When the reaction O-SiMe2(NMe2)* + H2O → O-SiMe2(OH)* + HNMe2 (co-reactant's ligand exchange; following O-H* + SiMe2(NMe2)2 → O-SiMe2(NMe2)* + HNMe2; the grafted Si is bonded to one O of the surface) on amorphous SiO2 with 4.1 OH per nm² (1.45 nm² cell) is calculated with HSE06-D3(BJ)//r2SCAN+rVV10 (remark: r2SCAN+rVV10 missed its lab check on barriers; a higher saddle may lie on the way; one patch of a glass that a learned potential made; the saddle covers only a later part of the step; the saddle covers only part of the step), the back-reaction barrier (largest minimum-to-saddle climb) is 0.97 eV.